Computed values

1. GdSn2 (Cmcm), (010) surface, 8.1 Å film: r2SCAN meta-GGA magnetic moment 2.40 μ_B/atom
2. monoclinic ordered LaSe$_{0.5}$S$_{1.5}$ (Pc, #7): MS1 CBM effective mass 0.43 m_0
3. trigonal TaMoN$_2$ (P$\bar{3}$m1, #164): r2SCAN-L electronic DOS in a window of about ±0.2 eV centered on the Fermi energy 0.411 states/eV per atom, mean carrier speed at the Fermi energy 5.914 10⁵ m/s
4. cubic TiTa$_6$W (Pm$\bar{3}$, #200): N12 electronic DOS in a window of about ±0.4 eV centered on the Fermi energy 1.041 states/eV per atom
5. monoclinic Hf$_3$TiS$_4$Se$_4$ (Cm, #8): r2SCAN+rVV10 CBM effective mass 0.68 m_0
6. RhPt$_2$, (001)-oriented film, about 12 Å thick, with Pd for the outermost Pt: r2SCAN meta-GGA electronic DOS in a window of about ±0.2 eV centered on the Fermi energy 1.687 states/eV per atom
7. tetragonal AlZrTaO$_6$ (1 0 0) (P4$_2$nm, #102), 7.0 Å film: DFT (PBEsol) E$_{vac}$ − E$_{VBM}$ 7.55 eV
8. orthorhombic In$_4$AlP$_4$Sb (Imm2, #44): r2SCAN+D4+SOC (remark: doubtful: it includes the strain energy of another functional's geometry) formation energy from the elements -0.36 eV atom⁻¹